At the DFT (PBEsol) level, RbMgRhH6 in F-43m shows a me* of 0.60 mₑ.
According to DFT (r2SCAN), CsLiPdF6 in P312 (remark: doubtful) has a me* of 4.95 mₑ.
According to r2SCAN+D3(BJ)-ATM, Bi3ScS3Te3 in Pm (remark: doubtful) has a me* of 0.31 mₑ.
At the DFT (r2SCAN) level, Na4H3F in I4/mmm shows a me* of 0.55 mₑ.
According to rev-vdW-DF2, Rb4Se3S in P3m1 has a me* of 0.58 mₑ.
At the WC level, LiMgZrAu in F-43m (remark: doubtful: the gap is so narrow that the bands may be inverted) shows a me* of 0.24 mₑ.
At the TM level, Cu3TaSe3Te in R3m shows a me* of 1.06 mₑ.
At the DFT (PBEsol) level, Mg4CdZnO6 in C2/m shows a me* of 0.29 mₑ.
At the vdW-DF2 level, CuCNTe in P63mc shows a me* of 0.92 mₑ.
According to DFT (r2SCAN), MgZn3W4O16 in P2 has a me* of 1.50 mₑ.
At the DFT (LDA) level, C2BiO3 in C2/m shows a me* of 1.43 mₑ.
At the TASK level, CsH2As in C2 shows a me* of 0.62 mₑ.